Crystal  Space group  Theory  Remark  Formation energy [eV/atom]
InGa$_2$Al$_2$P$_5$  C222$_1$, No. 20  TM  doubtful: it includes the strain energy of another functional's geometry  -0.38